DFT (r2SCAN) gives a Pb-on-Al substitution in HfTi3Al2 (space group P-3m1) (sublattice concentration 1/12) a lattice parameter a of 4.621 Å, a unit cell dimension c of 5.673 Å, an average distance from the dopant site to its 11 nearest neighbors of 2.958 Å and a relative change in volume per atom of 1.334 %.
DFT (r2SCAN) gives In5AlAs6 (space group C2) a lattice parameter a of 6.034 Å, a lattice parameter b of 18.09 Å and a unit cell dimension c of 6.033 Å.